DFT results

We ran r2SCAN ΔSCF on HSE06 geometries on a Si atom (bonded to 3 O at 1.60 to 1.65 Å and 1 Si at 2.39 Å; 1.3 Å from the defect's centre; 6.2 Å into the amorphous HfSiO4 from the interface) at an O vacancy (charge 0; 5.7 Å into the amorphous HfSiO4 from the interface) in a stack of HfSiO4 on (001) silicon (remark: atoms' shifts narrowly missed their lab check; one small model of the interface; the frozen core made Si's shifts 12% too large in test molecules; includes this model's interface dipole) and found that its Si 2p core-level shift relative to the mean binding energy inside defect-free Si is 2.55 eV. When the reaction SiHCl3* → SiHCl2* + Cl* on Si-terminated tetragonal MoSi2(112) precovered with 1.8 C6H6 per nm² (1.65 nm² cell) is calculated with harmonic transition-state theory on optB88-vdW//rev-vdW-DF2 (remark: the same calculation in rev-vdW-DF2 missed its lab check on clean surfaces' barriers; an adsorbed state may be short-lived; a lower path may have been missed; the saddle is mainly another motion than the bond's breaking), the lg(k_rev/s⁻¹) at 300 °C, site-normalised, unit coverages is 0.4. When the gas-phase abstraction NbF5 + GeH3 → NbF4 + GeH3F is calculated with transition-state theory with Eckart tunneling on ωB97M-V//ωB97X-D3(BJ) (remark: not checked against measurements), the log10(k_∞/cm³ molecule⁻¹ s⁻¹) at 100 °C is -16.0, the log10(k_∞/cm³ molecule⁻¹ s⁻¹) at 200 °C is -15.4, the log10(k_∞/cm³ molecule⁻¹ s⁻¹) at 300 °C is -15.1 and the log10(k_∞/cm³ molecule⁻¹ s⁻¹) at 400 °C is -14.8. We ran r2SCAN molecular dynamics on the recoil ejection of HfS from the surface of initially bare monoclinic HfO2(-111), then modified (O replaced by S: 3.1 per nm²) (kick along the outward normal to the group HfS as a whole with ligands that it shared with its neighbours, which has 4 Hf-O, 1 Hf-S and 1 S-Hf bonds to the surface and whose Hf lies 1.48 Å below the highest atom, 1.31 nm² cell at 0 K, one trajectory after a recoil of 17.27 eV, the departing fragment being the kicked atoms with any ligands that hung on them, less any that have broken away) (remark: may be off, as the trajectory didn't conserve energy well) and found that its E_⊥ of the departing fragment at 140.83 fs is 1.62 eV, its E_⊥ of the departing fragment at 182.83 fs is 1.12 eV, its E_⊥ of the departing fragment at 245.82 fs is 0.80 eV and its E_⊥ of the departing fragment at 314.82 fs is 0.69 eV. When an O atom (bonded to 3 In and 1 Ga; 2.92 Å from the defect) at interstitial H (charge -1; as H on metal; nearest metals In at 1.8 Å, Ga at 2.5 Å, Ga at 2.8 Å, Ga at 2.9 Å and Ga at 3.0 Å) in amorphous oxide of In and Ga in the atomic ratio 2:1 is calculated with DFT (r2SCAN) (remark: not checked against measurements; a learned potential made the glass; usually not the lowest form at this charge; includes a lasting rearrangement of the glass; without the cell's charged background, about 0.2 eV higher per unit of positive charge; with the core hole its sign may differ), the initial-state O 1s core-level shift (CLS) from the mean O binding energy in the defect-free film is 0.40 eV and the initial-state O 1s core-level binding energy shift relative to the same atom in the defect-free structure is 0.33 eV. We ran r2SCAN+rVV10 on the ligand transfer F* + SiCl(CH3)3 → Cl* + SiF(CH3)3, which hands Cl to a top Al atom (originally bonded to 3 O and 3 F) on F-terminated α-Al2O3(0001) (15.3 F/nm²) (1.37 nm² cell) and found that its ΔE_ZPE for the barrier measured from the adsorbed state is -0.04 eV, its ZPE correction to the transition-state energy (vs. separated reactants) is -0.03 eV and its ZPVE correction to the adsorption energy before reaction is 0 eV. When gas-phase silyl group transfer between MoI4 and SiH2Cl2 producing Mo(SiHCl2)I3 and HI is calculated with r2SCAN-D4//ωB97X-D3(BJ) (ωB97X-V for some structures) (remark: not checked against measurements), the H(TS) − H(separated reactants) at 298 K on the triplet (S = 1) surface is 102.8 kJ/mol. When self-trapped holes (a peroxide at charge +2) in amorphous Ga-Zn oxide (Ga:Zn = 2:1) (on atoms within a few Å of an O site at the top of the valence band, originally bonded to Ga at 1.82 Å, Zn at 1.85 Å, Zn at 1.91 Å) is calculated with DD-PBE0 (remark: a learned potential made the glass; not checked against measurements, and a related check on crystals missed; one site in one model), the transition level ε(0/2+) measured down from the CBM is 2.96 eV and the transition level ε(0/2+) measured from the VBM is 1.54 eV.